First-principles data

[r2SCAN+rVV10] film of CaSnF6 (01-12) on As2Te3 (100): ideal work of separation = 0.20 J/m^2, closest atomic contact across the interface = 2.94 Å, dipole-induced potential shift at the interface = 0.04 eV
[r2SCAN+rVV10] film of Si (111) on ScAl3N4 (010) [wurtzite (11-20)]: closest atomic contact across the interface = 1.78 Å